DFT results

With HSE06 ΔSCF on r2SCAN+rVV10 geometries, we obtain for a surface Hf atom (bonded to 6 O, and to Cl of the adsorbate; 1.4 Å below the adsorbate-free surface's top heavy atom; Hf-O 2.07 to 2.13 Å, Hf-adsorbate Cl 2.93 Å; one of 2 alike) beside the adsorbed product of the step SiCl3* → SiCl2* + Cl* (earlier: Si2Cl6 dissociates at its bond to SiCl3; SiCl3 = trichlorosilyl) on bare, unpassivated (-111) surface of the monoclinic polymorph of HfO2 (θ = 0.76 nm⁻²) (remark: its lab check passed, but had no case like this; the product may have lower forms; less sure for a transition metal in a compound) a Hf 4f7/2 chemical shift referenced to the substrate's own Hf 4f7/2 line of 0.11 eV.
With r2SCAN, we obtain for an O atom (bonded to 1 Ga and 3 Zn; 3.89 Å from the defect) at an O vacancy (charge +2; the missing O was bonded to 2 Ga and 2 Zn; nearest metals Zn at 2.1 Å, Ga at 2.2 Å, Ga at 2.5 Å, Zn at 2.6 Å and Zn at 3.1 Å) in amorphous Ga-Zn oxide (Ga:Zn = 1:2) (remark: such values missed their lab check; a learned potential made the glass; includes a lasting rearrangement of the glass; the sign means little, as η is near 1) a ¹⁷O quadrupole coupling constant (C_Q) of -1.74 MHz and an electric-field-gradient (EFG) asymmetry η of 0.90.
Calculations on the aqueous cleavage of the Ge-Ge bond of Ge(OGeH3)(GeH3)2-GeH3 (a cluster model of germanium under its native oxide) by HF (3 extra explicit H2O, [etchant] = 1 M, direct route, no adduct) with LC-ωPBE-D3(BJ)/SMD//B3LYP-D4 (remark: this method missed its lab check; the change with temperature is unreliable; ωB97M-V's barriers for Ge and SiGe are far above those from measured etch rates) yield a log₁₀(k_TST/s⁻¹) per bond (80 °C, [etchant] = 1 M) of -11.7.
Calculations on the aqueous YCl2(H2O)-OY(OH)2(H2O) + H3PO4 reaction (Y–O cleavage, Y2O3 cluster model) (3 additional explicit water molecules, 1 M etchant, alternative to the lowest pathway found, incoming group binds to the metal first) with r2SCAN-D4/SMD//B3LYP-D4 (remark: this method missed its lab check; the metal has fewer neighbors than in many solids, so may react far more easily than its film; the metal may hold too few waters; ωB97M-V's barriers on metals are below measured ones; forms with a further bridge, which can be much lower, were left out) yield a ΔG‡(25 °C, largest rise from reactants or any earlier minimum) of 42.2 kJ mol⁻¹.
Calculations on the O_{i}–H_{i} pair in bixbyite indium sesquioxide [Ia-3] (spin-polarized, total moment 1 μB at charge state +2 and 0 μB at charge state +1, not the lowest-energy structure but a metastable one at charge state +1) with r2SCAN (remark: the pair isn't bound at some charges; from an extrapolated curve; such values missed their lab check) yield an energy released on relaxing charge state +2 from the equilibrium geometry of charge state +1 to its own of 0.74 eV and a Huang–Rhys factor on the q = +2 potential energy surface, starting from the q = +1 structure of 20.
With RPBE//rev-vdW-DF2, we obtain for O elimination from cyclo[CH(O)CHCH2CH2CHCH]* on Rh(100) to give chd* + O* (chd: 1,3-cyclohexadiene) (remark: not checked against measurements) an energy change of the surface reaction, each species adsorbed on its own of -0.59 eV.
With r2SCAN, we obtain for the O_{i}–Ga_{Al} pair in α-aluminium oxide (charge +1, C1 symmetry, atom: the defect's O, with 1 O and 1 Al as neighbours) an angle between the adjacent O–O and O–Al bonds of 106 deg.
With B2GP-PLYP-D3(BJ)//ωB97X-D3(BJ), we obtain for the gas-phase dissociation BMe3(SMe2) → BMe3 + Me2S (remark: not checked against measurements) a BDE at 0 K of 0.29 eV.
With ωB97M-V//ωB97X-D3(BJ), we obtain for gaseous Cr(CO)5(N2) (name: pentacarbonyl(dinitrogen)chromium) an energy of the optimised cation relative to the vertically ionised molecule of -0.41 eV.
Calculations on solid W(C5H4tBu)2H2 (molecular crystal, space group P-1, 2 formula units per primitive cell, hypothetical packing copied from the Mo analogue) with r2SCAN+rVV10//rev-vdW-DF2 (remark: the same calculation in rev-vdW-DF2 missed its lab check on differences between like compounds) yield a Δ_subH at 298 K of 121.2 kJ mol⁻¹.
Calculations on Ir(CH2CHCH2)3* → Ir(CH2CHCH2)2(CH2CCH2)* + H* on Ir(111) precovered with 5.0 CH3C/nm² (simulation cell of 1.61 nm² in the surface plane) with optB88-vdW//rev-vdW-DF2 (remark: the same calculation in rev-vdW-DF2 missed its lab check on clean surfaces' barriers; the barrier may be too low, as DFT didn't follow the whole path) yield an activation energy from the adsorbed reactant of 0.41 eV and an ETS − E(separately adsorbed products) of 2.15 eV.
With r2SCAN+rVV10//rev-vdW-DF2, we obtain for the elementary step CH2NH* + * → CH2* + NH* on Al-terminated NiAl(100) (remark: not checked against measurements) an energy change of the surface reaction, each species adsorbed on its own of -0.35 eV.
Calculations on a C atom (in C2H6N; bonded to 3 H and N, and to 2 Ti of the surface) of reacted SiMe2(NMe2)2 (split into C4H10NSi (on Ti), 2 × H (on Ti) and C2H6N (on Ti)) on bare Ti(0001) surface (θ = 0.84 nm⁻²) with PBEsol ΔSCF on r2SCAN+rVV10 geometries (remark: not checked against measurements; other products may be lower) yield a vacuum-referenced C 1s binding-energy shift (work function of the adsorbate-free surface added) vs. gas-phase SiMe2(NMe2)2 (C bonded to 3 H and N) of -0.61 eV.
Calculations on the dissociation of [Au(C2O4)(H2O)2]⁺ into [Au(C2O4)(OH)(H2O)] and H⁺ in aqueous solution (ligand, in any protonation state: oxalate) with PBE0-D3(BJ)/SMD//B3LYP-D4 with no outer waters and a literature proton hydration energy (remark: the same calculation in ωB97M-V/SMD missed its lab check; the method's mean absolute error on like measurements is 4.1 log units) yield a −log₁₀ Ka (T = 25 °C) of -7.2.
With PBEsol on HSE06 geometries, we obtain for the H_{i}–Mg_{Ti} pair in anatase (titanium(IV) oxide) (charge 0, spin 1/2, about Cs symmetry, nucleus: Mg with 6 O at 2.04 to 2.18 Å, part of the defect, 2.18 Å from the atom with the most spin) (remark: this charge is never the stable one) a ²⁵Mg quadrupolar coupling constant CQ of 3.68 MHz and a local spin population from Voronoi analysis of -0.001 electrons.
With r2SCAN+rVV10, we obtain for the reaction N-H* + B(OMe)3 → N-B(OMe)2* + MeOH (first ligand exchange) on β-Si3N4(0001) functionalized with 6.0 NH2 and 6.0 NH per square nanometer (periodic cell with a 1.50 nm² cross section) a highest occupied orbital energy E_HOMO of the unreacted slab (vacuum level at zero) of -4.24 eV, a lowest unoccupied orbital energy of the unreacted slab on the vacuum scale of -0.54 eV and an out-of-plane dipole moment change per cell from the starting surface to the transition state (outward positive) of -0.49 e Å.
With r2SCAN+rVV10, we obtain for an N atom (in C9H17N2Zr; bonded to 2 C and Zr, and to Zn of the surface; one of 2 alike) of the adsorbed product of the step O-H* + ZrCp(NMe2)3 → O-Zr(C5H5)(NMe2)2* + HNMe2 on hydroxylated wurtzite ZnO(0001) (5.6 bridging OH/nm²) (θ = 0.92 nm⁻²) (remark: the slab has an unscreened polarization field; the product may have lower forms) an interatomic distance between bonded N and C atoms of 1.47 Å, an interatomic distance between bonded N and Zr atoms of 2.46 Å, a length of the N-Zn bond to the substrate of 2.06 Å and a z − z(top heavy atom of the adsorbate-free surface) of 0.9 Å.
With r2SCAN on HSE06 geometries, we obtain for the Zn_{Ga}–Li_{Zn} pair in indium gallium zinc oxide [P2/m] (Ga and Zn ordered in rows, charge +1, spin 3/2, about C1 symmetry, nucleus: O with 1 Ga at 1.91 Å, 1 Li at 1.97 Å and 1 Zn at 2.03 Å, with the most spin) a CQ(¹⁷O) of -11.3 MHz and a local spin population from Voronoi analysis of 0.724 electrons.
With r2SCAN, we obtain for a Zn atom (bonded to 3 O and 1 H; to 4 O without the defect; 1.73 Å from the defect) at an O vacancy holding one H (charge +1; as H on metal; the missing O was bonded to 1 Ga and 3 Zn; nearest metals Zn at 1.9 Å, Zn at 1.9 Å, Ga at 2.4 Å, Zn at 3.0 Å and Ga at 3.4 Å) in amorphous oxide with a metal composition of In:Ga:Zn = 1:3:2 (remark: not checked against measurements; a learned potential made the glass; without the cell's charged background, about 0.2 eV higher per unit of positive charge; with the core hole its sign may differ) an initial-state Zn 1s core-level binding energy shift relative to the Zn average in the defect-free film of 0.32 eV and a defect-induced initial-state shift in the Zn 1s binding energy of the same atom of 0.30 eV.
With HSE06, we obtain for an O vacancy near the interface of Si2N2O on Si(001) (0.3 Å into the amorphous Si2N2O from interface 1, at a site bonded to 2 Si, Fermi level at the VBM of Si, against O2 molecules) (remark: one site in one model; includes a wider rearrangement of the stack; not checked against measurements) a defect formation energy in charge state 0 of 5.13 eV.
With HSE06-D3(BJ) on r2SCAN+rVV10 geometries, we obtain for an antiparallel CdCl2/SnSe2 heterobilayer with AbC BaC stacking (CdCl2 on top) (site order bottom to top, uppercase = anion, coherently strained layers) (remark: not checked against measurements) an electrostatic potential of the top vacuum region relative to the bottom one of 68.0 mV.
Calculations on the N_{O}–F_{O} pair in bixbyite scandium(III) oxide (charge 0, atom: Sc with 1 N at 2.03 Å, 4 O at 2.03 to 2.21 Å and 1 F at 2.33 Å, 2.0 Å from the defect) with PBEsol ΔSCF on r2SCAN geometries (remark: such values missed their lab check, which had only other elements) yield a Sc 2p binding energy shift with respect to the corresponding site in the pristine bulk of -0.52 eV and a Sc 2p binding energy minus its site-averaged value in the defect-free lattice of -0.54 eV.
With HSE06 on r2SCAN geometries, we obtain for an O atom (bonded to 4 Zn; 3.37 Å from the defect) at an O vacancy (charge 0; the missing O was bonded to 1 In and 3 Zn; nearest metals Zn at 1.7 Å, Zn at 1.9 Å, Zn at 2.0 Å, In at 2.6 Å and Zn at 3.1 Å) in amorphous indium-zinc oxide (1:5 In:Zn) (remark: such values missed their lab check; a learned potential made the glass; it may ionize in a larger cell) a ¹⁷O quadrupole coupling constant (C_Q) of -2.72 MHz.
With HSE06 (relaxed in HSE06) + transition-state theory with r2SCAN prefactors, we obtain for H_i in a-Ga-Sn-Zn-O (Ga:Sn:Zn = 1:2:4) (site-averaged) (remark: a learned potential made the glass; not checked against measurements) a log10 rate constant (s⁻¹) at 100 °C for M–H → M′–H transfer over the lowest barrier, q = -1 of 2.7, a log10 rate constant (s⁻¹) at 250 °C for M–H → M′–H transfer over the lowest barrier, q = -1 of 5.8 and a log10 rate constant (s⁻¹) at 400 °C for M–H → M′–H transfer over the lowest barrier, q = -1 of 7.5.
Calculations on the S_{C}–P_{Si} pair in 4H-carborundum (4H polytype, charge +1, on the Si site with 4 C at 1.88 to 1.89 Å and the C site with 4 Si at 1.88 to 1.90 Å, atom: S with 3 Si at 2.14 to 2.15 Å and 1 P at 2.63 Å, part of the defect) with r2SCAN yield a ground-state partial charge on sulfur from Bader analysis of -1.49 e.
With HISS, we obtain for a missing nitrogen atom with 2 added hydrogen atoms near the interface of Si3N4 with the polar faces of GaN (1.5 Å into amorphous Si3N4 from interface 1 (Ga face, (0001), of GaN)) (remark: one site in one model; the defect moves or rebonds away from this site; not checked against measurements) a passivation reaction energy relative to H2 molecules, with the Fermi level at GaN midgap (negative if exothermic) of -1.27 eV.
With r2SCAN, we obtain for the point defect Li_{Sc} in ScAl intermetallic [Pm-3m] (Δμi ≤ 0 and vacancy E_f ≥ 0 as the only bounds on the rich limits, no limits from other compounds) (remark: not checked against measurements) a defect formation energy of dissolved Li, Sc-rich chemical potentials, bulk Li reference of 0.56 eV and a defect formation energy of dissolved Li, Al-rich chemical potentials, bulk Li reference of -0.42 eV.
With HSE06 on r2SCAN geometries, we obtain for an O atom (bonded to 4 In at 2.14 to 2.43 Å) in amorphous indium-zinc oxide (5:1 In:Zn) (pristine structure from quench run 7) (remark: such values missed their lab check; a learned potential made the glass) a ¹⁷O quadrupole coupling constant (C_Q) of -2.83 MHz.
Calculations on the band of the antisymmetric C-H stretch of CH3 bonded to Si (6 modes per cell) at the reacting site after the step SiMe3(NMe2) → SiMe3* + NMe2* on bare Cu(100) (1.0 nm² cell) with rev-vdW-DF2 (remark: not checked against measurements; the product may have lower forms) yield an infrared intensity per cell for polarization perpendicular to the surface of 16 km/mol.
Calculations on attack by H2PO4⁻(aq) on the SiON model cluster Si(NH2)2(OH)-OSiH3 with rupture of the Si–O bond (3 extra explicit H2O, [etchant] = 1 M, associative pathway) with ωB97M-V/C-PCM//B3LYP-D4 (remark: this method missed its lab check; probably overstates the barrier, as another protonated group would leave first) yield a maximum Gibbs energy rise from the reactants or any on- or off-path minimum to a later transition state at 25 °C of 63.6 kJ mol⁻¹ and a log₁₀(k_TST/s⁻¹) per bond (25 °C, [etchant] = 1 M) of 1.6.
With RPBE ΔSCF on r2SCAN+rVV10 geometries, we obtain for an O atom (in C5H12AlO; bonded to C and Al, and to 2 Ta of the surface) of reacted AlMe2(OiPr) (split into C5H12AlO (on Ta) and H (on Ta)) on bare Ta(110) surface (θ = 0.81 nm⁻²) (remark: not checked against measurements; other products may be lower) a core-level O 1s binding-energy shift (relative to O bonded to C and Al in gaseous AlMe2(OiPr), after adding the adsorbate-free surface's work function) of 0.14 eV.
Calculations on a C atom (in C5H12CuNO; bonded to 2 H, N and C) of the adsorbed product of the step Si-H* + Cu(dmap)2 → Si-Cu(dmap)* + Hdmap (dmap = 1-dimethylamino-2-propoxo) on H-terminated Si(100)-(2×1) (one H per dimer atom) (θ = 0.85 nm⁻²) with PBEsol ΔSCF on r2SCAN+rVV10 geometries (remark: its lab check passed, but had no case like this; the product may have lower forms) yield a C 1s core-level binding energy (CLBE, from the surface's pre-adsorption vacuum level, aligned to one measured peak) of 290.37 eV.